Ba$_{3}$WN$_{3}$ (space group P6$_{3}$/m); r²SCAN; total magnetic moment per atom 0.00 μB per atom